First-principles data

HfTi₂Mn (Immm)
functional: DFT (r2SCAN)
free-carrier plasma energy without interband screening: 3.73 eV
lowest bare plasma energy over all polarisations: 3.42 eV
position of the lowest plasmon resonance: 9.47 eV
solar absorptivity of the opaque material: 43 %
VLT (10 nm film): 14 %
spectral width of the hyperbolic regime: 0.00 eV